A Zn atom (bonded to 4 O; 3.87 Å from the defect) at an O vacancy (charge +2; the missing O was bonded to 2 Ga and 2 Zn; nearest metals Ga at 2.2 Å, Zn at 2.4 Å, Zn at 2.5 Å, Ga at 2.6 Å and Ga at 3.2 Å) in amorphous ternary oxide containing gallium and zinc in a mole ratio of 1 to 1 was studied in HSE06 on r2SCAN geometries (remark: such values missed their lab check; a learned potential made the glass), where its nuclear quadrupole coupling constant C_Q of ⁶⁷Zn equals 17.9 MHz.

A Zn atom (bonded to 4 O; to 5 O without the defect; 2.44 Å from the defect) at an O vacancy (charge 0; the missing O was bonded to 1 Ga and 3 Zn; nearest metals Ga at 1.6 Å, Zn at 1.7 Å, Zn at 1.9 Å, Zn at 2.4 Å and Zn at 3.4 Å) in amorphous InGaZnO_x (In/Ga/Zn molar ratio 2/1/3) was studied in HSE06 on r2SCAN geometries (remark: such values missed their lab check; a learned potential made the glass), where its nuclear quadrupole coupling constant C_Q of ⁶⁷Zn equals -20.1 MHz.